DFT (r2SCAN) run on Ni at the Σ3 (112)[1-10] symmetric tilt grain boundary in fcc Al, one solute atom per 0.78 nm² (remark: this method missed its lab check; may depend on the cell's size) finished: segregation energy at the most stable site, relative to a substitutional site in bulk Al (negative = favorable segregation) = -0.65 eV